First-principles data

| Formula | Case | Functional | Remark | Result |
|---|---|---|---|---|
| a-SiO$_{2}$ slab with 4.1 surface OH per nm² | RuO4 adsorbed on a full inhibitor layer of (dimethylamino)dimethyl(octyl)silane (bound by SiMe2(nOct)(NMe2) + H* → SiC10H23* + C2H7N; 2.8 per nm²), 1.45 nm² supercell, gas pressure 10 Pa | transition-state theory on optB88-vdW//r²SCAN+rVV10 | not checked against measurements; one patch of a glass that a learned potential made; the slab has a lower form; with estimated vibrations | log10 of the equilibrium fractional coverage by the intact molecule at 250 °C, ignoring reactions -5.7 |
| pristine (100) surface of TiN | WOCl4 adsorbed on a full inhibitor layer of butanethiol (bound by BuSH → C4H9S* + ½ H2; 5.6 per nm²), less one molecule per cell,, 1.78 nm² supercell, gas pressure 10 Pa | transition-state theory on rev-vdW-DF2//r²SCAN+rVV10 | not checked against measurements; it binds more strongly between the inhibitors; rates may be too high at low temperature; the adsorbed precursor is ionized, so this holds only at about one per cell; the reference layer relaxed to a lower form; with estimated vibrations | log10 of the equilibrium fractional coverage by the intact molecule at 400 °C, ignoring reactions -7.7 |
| bare Mo(110) | MoCl5 adsorbed on a full inhibitor layer of FC6H4NH2 (bound by FC6H4NH2 → C6H5NF* + ½ H2; 2.6 per nm²), 1.54 nm² cell, gas at 10 Pa | transition-state theory on r²SCAN+rVV10 | not checked against measurements; the adsorbed precursor is ionized, so this holds only at about one per cell; with estimated vibrations | log10 of the equilibrium fractional coverage by the intact molecule at 400 °C, ignoring reactions 0.0 |
| amorphous HfO2 with 6.7 OH per nm² | HfCl4 adsorbed on a full inhibitor layer of pivalic acid (bound by tBuCOOH + OH* → C5H9O2* + H2O; 3.3 per nm²), 1.19 nm² cell, gas at 10 Pa | transition-state theory on ωB97M-V//r²SCAN+rVV10 | not checked against measurements; it binds more strongly between the inhibitors; one patch of a glass that a learned potential made; rates may be too high at low temperature; with estimated vibrations | log10 of the equilibrium fractional coverage by the intact molecule at 250 °C, ignoring reactions -8.3 |